First-principles data

Crystal	Case	Method	Remark	Energy of adsorption from half an isolated Al$_{2}$Cl$_{6}$ molecule [eV]
AlCl3 adsorbed on β-Si3N4(0001) with 6.0 F and 6.0 NH per nm²	coverage 0.67 per nm², intact	rev-vdW-DF2//r²SCAN+rVV10	not checked against measurements	-0.26